Task: estimate the DFT (r2SCAN) result for the zinc hafnium nitride ZnHf$_{4}$N$_{3}$ (P6$_{3}$/mmc).
Answer: mass per unit volume 12.60 g cm⁻³, energy above the lowest-energy combination of other phases 62 meV atom⁻¹, cohesive energy of the solid 6.63 eV per atom and density of states at the Fermi energy 0.32 per eV per atom

Q: What does DFT (r2SCAN) give for Be2PbSiP4 (I-4)?
A: The mass per unit volume is 4.19 g cm⁻³, the energy above the lowest-energy combination of other phases is 126 meV atom⁻¹ and the cohesive energy of the solid is 3.83 eV per atom.

Q: What does r²SCAN+rVV10 give for α-GeTe (R3m)?
A: The mass per unit volume is 6.11 g cm⁻³, the energy above the lowest-energy combination of other phases is 24 meV atom⁻¹ and the cohesive energy of the solid is 3.31 eV per atom.
In experiments on GeTe (R3m), the density is 6.14 g/cm³ and the cohesive energy is 589 kJ/mol (heats of formation).

Q: What does DFT (r2SCAN) give for the cerium thorium oxide CeTh$_{2}$O$_{6}$ (Immm)?
A: The mass per unit volume is 9.07 g cm⁻³, the energy above the lowest-energy combination of other phases is 7 meV atom⁻¹ and the cohesive energy of the solid is 7.68 eV per atom.

Q: What does r²SCAN+rVV10 give for the sodium scandium telluride NaScTe$_{2}$ (R$\bar{3}$m)?
A: The mass per unit volume is 4.72 g cm⁻³, the energy above the lowest-energy combination of other phases is -95 meV atom⁻¹ and the cohesive energy of the solid is 4.00 eV per atom.

Q: What does DFT (r2SCAN) give for the titanium tungsten molybdenum boride Ti$_{3}$WMo$_{2}$B$_{4}$ (Pm)?
A: The mass per unit volume is 8.21 g cm⁻³, the energy above the lowest-energy combination of other phases is 23 meV atom⁻¹, the cohesive energy of the solid is 6.51 eV per atom and the density of states at the Fermi energy is 0.27 per eV per atom.

Q: What does r²SCAN+rVV10 give for intermetallic NaCd$_{2}$In$_{6}$ (P4$_{2}$/mnm)?
A: The mass per unit volume is 7.09 g cm⁻³, the energy above the lowest-energy combination of other phases is 44 meV atom⁻¹, the cohesive energy of the solid is 2.22 eV per atom and the density of states at the Fermi energy is 0.41 per eV per atom.

Q: What does DFT (r2SCAN) give for the strontium gallium oxide Sr$_{3}$Ga$_{4}$O$_{9}$ (R32)?
A: The mass per unit volume is 5.96 g cm⁻³, the energy above the lowest-energy combination of other phases is 154 meV atom⁻¹ and the cohesive energy of the solid is 5.04 eV per atom.

Q: What does r²SCAN+rVV10 give for VOBr (Pmmn)?
A: The mass per unit volume is 4.54 g cm⁻³, the energy above the lowest-energy combination of other phases is 15 meV atom⁻¹ and the cohesive energy of the solid is 5.08 eV per atom.
In the lab, it shows a density of 4.53 g/cm³ (X-ray density).

Q: What does r²SCAN+rVV10 give for the barium zinc oxide Ba$_{2}$ZnO$_{3}$ (C2/c)?
A: The mass per unit volume is 6.26 g cm⁻³, the energy above the lowest-energy combination of other phases is -32 meV atom⁻¹ and the cohesive energy of the solid is 4.97 eV per atom.

Q: What does r²SCAN+rVV10 give for the chromium uranium selenide CrUSe$_{4}$ (P2$_{1}$/m)?
A: The mass per unit volume is 6.83 g cm⁻³, the energy above the lowest-energy combination of other phases is 104 meV atom⁻¹, the cohesive energy of the solid is 4.46 eV per atom and the density of states at the Fermi energy is 0.40 per eV per atom.

Task: estimate the DFT (r2SCAN) result for intermetallic Fe$_{4}$RhAl$_{2}$ (R$\bar{3}$m).
Answer: mass per unit volume 7.19 g cm⁻³, energy above the lowest-energy combination of other phases 85 meV atom⁻¹, cohesive energy of the solid 4.83 eV per atom and density of states at the Fermi energy 0.54 per eV per atom

Q: What does DFT (r2SCAN) give for YIr3 (R-3m)?
A: The mass per unit volume is 15.75 g cm⁻³, the energy above the lowest-energy combination of other phases is 12 meV atom⁻¹, the cohesive energy of the solid is 7.02 eV per atom and the density of states at the Fermi energy is 0.91 per eV per atom.

Task: estimate the r²SCAN+rVV10 result for GaCrTeO$_{6}$ (P4$_{2}$nm).
Answer: mass per unit volume 6.17 g cm⁻³, energy above the lowest-energy combination of other phases 1 meV atom⁻¹ and cohesive energy of the solid 4.76 eV per atom

Q: What does DFT (r2SCAN) give for the barium molybdenum oxide Ba$_{4}$Mo$_{3}$O$_{10}$ (P2$_{1}$) (no spin)?
A: The mass per unit volume is 6.38 g cm⁻³, the cohesive energy of the solid is 5.73 eV per atom and the density of states at the Fermi energy is 0.257 per eV per atom.

Q: What does DFT (r2SCAN) give for the hafnium tantalum nitride HfTaN (P4/nmm)?
A: The mass per unit volume is 14.69 g cm⁻³, the energy above the lowest-energy combination of other phases is 48 meV atom⁻¹, the cohesive energy of the solid is 7.60 eV per atom and the density of states at the Fermi energy is 0.44 per eV per atom.

Task: estimate the r²SCAN+rVV10 result for Ba2GaGe (Amm2).
Answer: mass per unit volume 5.16 g cm⁻³, energy above the lowest-energy combination of other phases 36 meV atom⁻¹, cohesive energy of the solid 3.51 eV per atom and density of states at the Fermi energy 0.40 per eV per atom

Task: estimate the DFT (r2SCAN) result for CaSnGeO5 (C2/c).
Answer: mass per unit volume 5.03 g cm⁻³, energy above the lowest-energy combination of other phases -14 meV atom⁻¹ and cohesive energy of the solid 5.19 eV per atom

Task: estimate the DFT (r2SCAN) result for the strontium manganese oxide SrMnO$_{3}$ (Pm$\bar{3}$m).
Answer: mass per unit volume 5.81 g cm⁻³, energy above the lowest-energy combination of other phases 38 meV atom⁻¹ and cohesive energy of the solid 5.30 eV per atom

Q: What does DFT (r2SCAN) give for intermetallic Ti$_{3}$ReRh$_{2}$ (P4/mmm)?
A: The mass per unit volume is 9.97 g cm⁻³, the energy above the lowest-energy combination of other phases is 7 meV atom⁻¹ and the density of states at the Fermi energy is 0.59 per eV per atom.

Q: What does DFT (r2SCAN) give for Hf$_{4}$BN$_{2}$ (Cmcm)?
A: The mass per unit volume is 13.15 g cm⁻³, the energy above the lowest-energy combination of other phases is 55 meV atom⁻¹, the cohesive energy of the solid is 7.28 eV per atom and the density of states at the Fermi energy is 0.28 per eV per atom.

Q: What does r²SCAN-L give for Hf$_{4}$CN$_{3}$ (R$\bar{3}$m)?
A: The mass per unit volume is 13.37 g cm⁻³ and the density of states at the Fermi energy is 0.28 per eV per atom.

Q: What does OFR2 give for the hafnium titanium nitride Hf$_{2}$TiN$_{3}$ (P$\bar{3}$m1)?
A: The mass per unit volume is 11.41 g cm⁻³ and the density of states at the Fermi energy is 0.34 per eV per atom.

Task: estimate the DFT (r2SCAN) result for Ti$_{2}$PSe (P$\bar{6}$m2).
Answer: mass per unit volume 5.11 g cm⁻³, cohesive energy of the solid 5.07 eV per atom and density of states at the Fermi energy 0.616 per eV per atom